We ran r2SCAN + spin-orbit coupling on AgPbBF6 [P1, no. 1] and found that its energy separation of the spin-split valence bands is 18 meV and its energy separation of the spin-split conduction bands is 330 meV. When NaLiHfO3 [C2/c] is calculated with r2SCAN + spin-orbit coupling, the energy separation of the spin-split valence bands is 0.00 meV, the spin-splitting coefficient α_VB is 0.00 eV Å, the energy separation of the spin-split conduction bands is 0.00 meV and the spin-splitting coefficient α_CB is 0.00 eV Å. When KNa4CuO2S [P4/mmm] is calculated with r2SCAN + spin-orbit coupling, the energy separation of the spin-split valence bands is 0.00 meV, the spin-splitting coefficient α_VB is 0.00 eV Å, the energy separation of the spin-split conduction bands is 0.00 meV and the spin-splitting coefficient α_CB is 0.00 eV Å. When Ga2InLiF8 [P-3, no. 147] is calculated with r2SCAN + spin-orbit coupling, the energy separation of the spin-split valence bands is 0.00 meV, the spin-splitting coefficient α_VB is 0.00 eV Å, the energy separation of the spin-split conduction bands is 0.00 meV and the spin-splitting coefficient α_CB is 0.00 eV Å. When Be2BaH6 [C2/c, no. 15] is calculated with r2SCAN + spin-orbit coupling, the energy separation of the spin-split valence bands is 0.00 meV, the spin-splitting coefficient α_VB is 0.00 eV Å, the energy separation of the spin-split conduction bands is 0.00 meV and the spin-splitting coefficient α_CB is 0.00 eV Å. When RbPa2SbS8 [Cm] is calculated with r2SCAN + spin-orbit coupling, the energy separation of the spin-split valence bands is 4 meV and the energy separation of the spin-split conduction bands is 76 meV. When Cu2Ra3H8 [R-3m, no. 166] is calculated with r2SCAN + spin-orbit coupling, the energy separation of the spin-split valence bands is 0.00 meV, the spin-splitting coefficient α_VB is 0.00 eV Å, the energy separation of the spin-split conduction bands is 0.00 meV and the spin-splitting coefficient α_CB is 0.00 eV Å. We ran r2SCAN + spin-orbit coupling on AuLaN [I4/mmm, no. 139] and found that its energy separation of the spin-split valence bands is 0.00 meV, its spin-splitting coefficient α_VB is 0.00 eV Å, its energy separation of the spin-split conduction bands is 0.00 meV and its spin-splitting coefficient α_CB is 0.00 eV Å. We ran r2SCAN + spin-orbit coupling on InAg2TlCl6 [R3, no. 146] and found that its energy separation of the spin-split valence bands is 4 meV, its spin-splitting coefficient α_VB is 0.13 eV Å, its energy separation of the spin-split conduction bands is 12 meV and its spin-splitting coefficient α_CB is 0.20 eV Å. When MnBC5O5Cl2 [Fdd2, no. 43] is calculated with r2SCAN + spin-orbit coupling, the energy separation of the spin-split valence bands is 3 meV and the energy separation of the spin-split conduction bands is 0.00 meV. We ran r2SCAN + spin-orbit coupling on PbRaSe2 [Pmm2, no. 25] and found that its energy separation of the spin-split valence bands is 53 meV, its energy separation of the spin-split conduction bands is 420 meV and its spin-splitting coefficient α_CB is 3.4 eV Å. When MgFrSb [P4/nmm, no. 129] is calculated with r2SCAN + spin-orbit coupling, the energy separation of the spin-split valence bands is 0.00 meV, the spin-splitting coefficient α_VB is 0.00 eV Å, the energy separation of the spin-split conduction bands is 0.00 meV and the spin-splitting coefficient α_CB is 0.00 eV Å. When C2H6N8O3Pb [P21/c, no. 14] is calculated with r2SCAN + spin-orbit coupling, the energy separation of the spin-split valence bands is 0.00 meV, the spin-splitting coefficient α_VB is 0.00 eV Å, the energy separation of the spin-split conduction bands is 0.00 meV and the spin-splitting coefficient α_CB is 0.00 eV Å. We ran r2SCAN + spin-orbit coupling on Hg2Rb3F7 [I4/mmm, no. 139] and found that its energy separation of the spin-split valence bands is 0.00 meV, its spin-splitting coefficient α_VB is 0.00 eV Å, its energy separation of the spin-split conduction bands is 0.00 meV and its spin-splitting coefficient α_CB is 0.00 eV Å. When Cs2LiAgCl4 [P4mm] is calculated with r2SCAN + spin-orbit coupling, the energy separation of the spin-split valence bands is 4 meV, the spin-splitting coefficient α_VB is 0.12 eV Å and the energy separation of the spin-split conduction bands is 0.00 meV. When LiY2NbO6 [P21/c] is calculated with r2SCAN + spin-orbit coupling, the energy separation of the spin-split valence bands is 0.00 meV, the spin-splitting coefficient α_VB is 0.00 eV Å, the energy separation of the spin-split conduction bands is 0.00 meV and the spin-splitting coefficient α_CB is 0.00 eV Å.